Simulation summary

When a sheet of SrPb2Sn3O6 is calculated with r2SCAN meta-GGA (remark: doubtful: it includes the strain energy of another functional's geometry), the mixing enthalpy ΔH_mix with respect to PbSnO2 and SrSnO2 in the same 2D structure is -28.43 meV atom⁻¹.